DFT results

* GaP(001)-2×4 mixed-dimer surface, clean, reaction Si2H6(g) → SiH3* + SiH3* (dissociative adsorption; SiH3 goes to the Ga atom and SiH3 to the P atom) at the two atoms of one dimer (bare Ga and bare P), simulation cell of area 2.36 nm²: r²SCAN+rVV10 (remark: the path's product lies well above the lowest) newly formed Si–Ga bond distance in the final state 2.61 Å, newly formed Si–P bond distance in the final state 2.23 Å